With rSCAN, we obtain for SrMg₂PAs (P3m1) (fixed CaMg₂PAs cell) a calculated minimum vertical band gap of 2.566 eV. Calculations on SnSe2 (I-42d) (-1.5% uniaxial strain along [110]) with HSE06 yield a calculated minimum vertical band gap of 2.296 eV, a ΔE vs. the undeformed cell of 0.241 meV per atom and a uniaxial tensile stress (negative in compression) of -0.146 GPa. As measured, unstrained SnSe2 (CdI2 type, P-3m1) has a smallest direct gap of 1.62 eV (single crystal, 300 K, forbidden direct transitions, optical absorption edge). With RS-DDH, we obtain for BaCd₂Pb₃S₆ (C2/m) a calculated minimum vertical band gap of 1.712 eV. Calculations on BaBeSnO₄ (Cm) with CAM-B3LYP yield a calculated minimum vertical band gap of 7.588 eV.